Computed values

At the r2SCAN+U level, Tb2Cu(SO4)2(OH)4 (space group P21/c) shows a largest spin moment within a sphere without 4f moments of 0.71 μB, a mean spin splitting in the top 1 eV of filled states of 0.011 eV, a mean spin splitting in the bottom 1 eV of empty states of 0.006 eV and a best other order less best altermagnet of 0.0 meV per magnetic atom.
At the r2SCAN meta-GGA level, Nd3RuO7 (space group Amm2) shows a largest spin moment within a sphere without 4f moments of 1.52 μB and a best other order less best altermagnet of -4.8 meV per magnetic atom.
According to r2SCAN meta-GGA, Dy3ReO7 (space group C2221) has a largest spin moment within a sphere without 4f moments of 0.83 μB, a mean spin splitting in the top 1 eV of filled states of 0.013 eV, a mean spin splitting in the bottom 1 eV of empty states of 0.004 eV and a best other order less best altermagnet of 1.8 meV per magnetic atom.
According to r2SCAN meta-GGA, DyCo3Ga2 (space group P6/mmm) has a largest spin moment within a sphere without 4f moments of 1.85 μB.